Calculated properties

## ordered Ta0.5Nb0.5Mo0.5W0.5N2 (No. 25)
rSCAN results
density of states within about 0.2 eV of the Fermi level: 0.385 states/eV per atom

## SnGe (Fm-3m)
LAK results
density of states within about 0.2 eV of the Fermi level: 0.551 states/eV per atom
mean Fermi velocity: 12.98 10⁵ m/s

## LiBe2SnGe (No. 129)
DFT (PBE) results
remark: doubtful
density of states within about 0.2 eV of the Fermi level: 0.171 states/eV per atom

## Au5HI4 (No. 139), on the lattice of Au5HBr4
PBE+D3(BJ) results
density of states within about 0.2 eV of the Fermi level: 0.097 states/eV per atom

## ordered Nb0.5Ta0.5C (No. 123)
r2SCAN meta-GGA results
density of states within about 0.2 eV of the Fermi level: 0.325 states/eV per atom
mean Fermi velocity: 8.837 10⁵ m/s

## Hf2Au3Al3 (No. 38), on the lattice of Hf2Au3Ga3
DFT (PBE) results
density of states within about 0.2 eV of the Fermi level: 0.465 states/eV per atom

## V3PdCu3Mg (No. 99), -1.2% biaxial strain in the (001) plane
DFT-LDA results
remark: doubtful: the average over energy may be far from the value at the Fermi level itself, and can even change the other way
density of states within about 0.2 eV of the Fermi level: 0.622 states/eV per atom

## B2NSb (No. 156)
r2SCAN meta-GGA results
density of states within about 0.2 eV of the Fermi level: 0.213 states/eV per atom
mean Fermi velocity: 4.159 10⁵ m/s

## ordered CaCd3Si0.5Ge0.5 (No. 99), -0.8% uniaxial strain along [001]
DFT (PBEsol) results
remark: doubtful
density of states within about 0.2 eV of the Fermi level: 0.342 states/eV per atom
energy relative to the unstrained cell: 0.237 meV/atom

## WMo (Cmme), +2% biaxial strain in the (010) plane, other dimensions held
DFT (PBE) results
density of states within about 0.2 eV of the Fermi level: 0.573 states/eV per atom
mean Fermi velocity: 6.931 10⁵ m/s
energy relative to the unstrained cell: 24.35 meV/atom
mean in-plane stress, positive in tension: 11.57 GPa

## NbWS4, nanosheet, on the lattice of NbWSe4
PBE+rVV10L results
density of states within about 0.2 eV of the Fermi level: 0.396 states/eV per atom

## bcc Mo
DFT (PBE) results
density of states within about 0.2 eV of the Fermi level: 0.632 states/eV per atom
mean Fermi velocity: 7.822 10⁵ m/s

## K2PbZnAs2 (No. 187)
r2SCAN meta-GGA results
remark: doubtful
density of states within about 0.2 eV of the Fermi level: 0.370 states/eV per atom

## Mg4Sb2Se (P4/mmm), on the lattice of Mg4As2Se
DFT-LDA results
density of states within about 0.2 eV of the Fermi level: 0.346 states/eV per atom

## PdCoSi2 (P21/m), +0.75% uniaxial strain along [100]
DFT (PBE) results
density of states within about 0.2 eV of the Fermi level: 0.322 states/eV per atom
energy relative to the unstrained cell: 0.326 meV/atom
uniaxial stress, positive in tension: 1.142 GPa

## SnZrS2Te2, sheet, +1.5% biaxial strain in its plane
r2SCAN meta-GGA results
density of states within about 0.2 eV of the Fermi level: 0.277 states/eV per atom

## WTiSi2 (No. 25)
WC results
density of states within about 0.2 eV of the Fermi level: 0.411 states/eV per atom
mean Fermi velocity: 5.843 10⁵ m/s

## Sr3Zr3Sn2C2 (No. 115)
TPSS results
density of states within about 0.2 eV of the Fermi level: 0.554 states/eV per atom

## ordered NbAs0.25P0.75 (No. 8), +3% biaxial strain in the (001) plane
DFT-LDA results
remark: doubtful
density of states within about 0.2 eV of the Fermi level: 0.167 states/eV per atom

## TaVRu2 (No. 123), -2.25% biaxial strain in the (001) plane, other dimensions held
revTPSS results
density of states within about 0.2 eV of the Fermi level: 0.846 states/eV per atom
mean Fermi velocity: 3.955 10⁵ m/s

## SrGeN2 (No. 129)
optB88-vdW results
remark: doubtful
density of states within about 0.2 eV of the Fermi level: 0.169 states/eV per atom

## rhombohedral Ni3Se2
DFT (PBE) results
density of states within about 0.2 eV of the Fermi level: 0.444 states/eV per atom

## RuPtNi2Al4 (R-3m)
DFT-LDA results
density of states within about 0.2 eV of the Fermi level: 0.571 states/eV per atom

## ordered Ga2S1.5Se1.5 (No. 10)
revPBE+D3(BJ) results
remark: doubtful
density of states within about 0.2 eV of the Fermi level: 0.158 states/eV per atom